Calculated properties

* orthorhombic Ga2Sr2Ge3 [Cmcm]: r2SCAN ΔHf -0.42 eV per atom
* monoclinic ordered Sr1.5Ca0.5Pd [C2/m]: r2SCAN+rVV10 ΔHf -0.43 eV per atom
* orthorhombic ZrMnRb2Se4 [Fddd]: r2SCAN+rVV10 ΔHf -1.36 eV per atom
* tetragonal Ni9V2Sb [P4/mmm]: r2SCAN ΔHf -0.14 eV per atom